Calculated properties

We ran r2SCAN meta-GGA on Cd2STe4Zn3(11-20) surface (R3m) (4.3 Å thick film) and found that its surface energy σ is 0.17 J/m².
When C5Ta3V2(1 0 0) surface (C2/m) (13.3 Å thick film) is calculated with DFT (PBEsol), the surface energy σ is 3.56 J/m².
When KLuO2(11-20) surface (P63/mmc) (6.7 Å thick film) is calculated with MACE-MPA-0 (machine-learned potential), the surface energy σ is 0.96 J/m².
We ran r2SCAN meta-GGA on Mo2V7W2(0 0 1) surface (C2/m) (5.7 Å thick film) and found that its surface energy σ is 3.15 J/m².
When C3W4(11-20) surface (R-3m) (4.5 Å thick film) is calculated with r2SCAN+rVV10, the surface energy σ is 2.94 J/m².
We ran HSE06 hybrid DFT on the (010) surface of Li2PtO3 (C2/m) (4.5 Å film) (remark: doubtful: it includes the strain energy of another functional's geometry) and found that its surface energy σ is 3.42 J/m².
When BaPt2Y(1 1 0) surface (P4/mmm) (5.0 Å thick film) is calculated with HSE06 hybrid DFT (remark: doubtful: it includes the strain energy of another functional's geometry), the surface energy σ is 0.64 J/m².
When Ge2NbSc2Ti(0 0 1) surface (P-4m2) (22.0 Å thick film) is calculated with PET-OMAD-S (machine-learned potential), the surface energy σ is 0.93 J/m².
When CuPtTaZn(1 1 0) surface (F-43m) (13.0 Å thick film) is calculated with r2SCAN meta-GGA, the surface energy σ is 1.99 J/m².
We ran DFT (PBEsol) on Pt7Si2Zr(1 0 0) surface (I4/mmm) (6.0 Å thick film) and found that its surface energy σ is 2.20 J/m².
We ran r2SCAN meta-GGA on AsW(1 1 0) surface (I41md) (7.1 Å thick film) and found that its surface energy σ is 1.40 J/m².
When Ag2AlTe3(0 1 0) surface (Cc) (13.3 Å thick film) is calculated with r2SCAN+SOC (remark: doubtful: it includes the strain energy of another functional's geometry), the surface energy σ is 0.36 J/m².
When the (010) surface of RbKPt2O4 (Amm2) (9.5 Å film) is calculated with TM (remark: doubtful: it includes the strain energy of another functional's geometry), the surface energy σ is 0.21 J/m².
We ran r2SCAN meta-GGA on Au2CaCuIn3Y2(1 1 0) surface (Amm2) (3.6 Å thick film) and found that its surface energy σ is 1.10 J/m².
We ran r2SCAN meta-GGA on the (100) surface of YBO2Se (Cmc21) (5.6 Å film) and found that its surface energy σ is 0.43 J/m².
We ran DFT (PBEsol) on the (010) surface of Sr2Cu2HfSe5 (C2/m) (8.0 Å film) and found that its surface energy σ is 0.54 J/m².
We ran EAM (force field) on Cu4Ni(1 0 1) surface (I4/mmm) (9.9 Å thick film) and found that its surface energy σ is 2.37 J/m².
We ran PET-MAD-S 1.6 (machine-learned potential) on As2CaSrZn(1 1 0) surface (Cmc21) (8.2 Å thick film) and found that its surface energy σ is 1.00 J/m².
We ran r2SCAN meta-GGA on In2Li3(10-11) surface (R-3m) (3.9 Å thick film) (remark: doubtful: it includes the strain energy of another functional's geometry) and found that its surface energy σ is 0.73 J/m².
When Ba2CaO6Re(1 0 0) surface (I4/m) (8.8 Å thick film) is calculated with r2SCAN meta-GGA, the surface energy σ is 1.09 J/m².
We ran PET-MAD-S 1.6 (machine-learned potential) on Ga4Ge2Sc3(10-10) surface (P-62m) (5.9 Å thick film) and found that its surface energy σ is 0.96 J/m².
When CuMg2(0 1 0) surface (Fddd) (8.9 Å thick film) is calculated with EAM (force field), the surface energy σ is 0.65 J/m².
When the (110) surface of MgAg2Zn (Fm-3m) (4.5 Å film) is calculated with MACE-MPA-0 (machine-learned potential), the surface energy σ is 0.72 J/m².
When the (001) surface of TiNb4C4 (I4/m) (4.4 Å film) is calculated with DFT-LDA (remark: doubtful: it includes the strain energy of another functional's geometry), the surface energy σ is 2.31 J/m².
We ran r2SCAN meta-GGA on Pb5SSe2Te2(1 1 0) surface (I4mm) (8.8 Å thick film) and found that its surface energy σ is 0.22 J/m².
When the (10-10) surface of Hf2AlB6 (P6/mmm) (9.2 Å film) is calculated with mBEEF (remark: doubtful: it includes the strain energy of another functional's geometry), the surface energy σ is 3.34 J/m².
When the (100) surface of Rh2CoSn (I4/mmm) (4.0 Å film) is calculated with DFT (PBEsol), the surface energy σ is 1.90 J/m².
We ran DFT (PBEsol) on the (11-20) surface of NdAl2Ge2 (P-3m1) (6.3 Å film) and found that its surface energy σ is 1.02 J/m².
We ran r2SCAN+SOC on the (100) surface of NbW2Mo4 (I4mm) (7.9 Å film) (remark: doubtful: it includes the strain energy of another functional's geometry) and found that its surface energy σ is 3.75 J/m².
When the (10-11) face of MgHfO3 (magnesium hafnate) (R-3) (17.5 Å thick film) is calculated with SevenNet-l3i5 (machine-learned potential), the surface energy σ is 1.39 J/m².
We ran r2SCAN meta-GGA on Al4Co3Cu(1 1 0) surface (P4/mmm) (6.0 Å thick film) and found that its surface energy σ is 2.17 J/m².
When the (0 0 1) face of VP4 (vanadium tetraphosphide) (C2/c) (8.1 Å thick film) is calculated with r2SCAN+rVV10 (remark: doubtful: it includes the strain energy of another functional's geometry), the surface energy σ is 1.22 J/m².